Simulation summary

formula, symmetry, system, theory, result
MgAgCl3, P-31m, +2.4% biaxial strain in the (11-20) plane, PBEsol, elastic strain energy 2.873 meV per atom; average in-plane stress (tensile positive) 0.793 GPa
Pt2CoAl3, "P4/mmm, #123", -1.5% uniaxial strain parallel to [110], PET-OMAD-S (machine-learned potential), elastic strain energy 1.649 meV per atom; σ_uniaxial (tensile > 0) -2.552 GPa
chalcopyrite CuGaS2, I-42d, -3% uniaxial strain along [110], PET-OMat-S (machine-learned potential), elastic strain energy 5.062 meV per atom; σ_uniaxial (tensile > 0) -2.895 GPa
zinc-blende CdS, -, +2% uniaxial strain parallel to [001], r²SCAN, elastic strain energy 0.870 meV per atom; σ_uniaxial (tensile > 0) 0.568 GPa